Calculated properties

[r²SCAN+rVV10] PtCuZn2 in Fm-3m, (331) surface: work function = 4.7 eV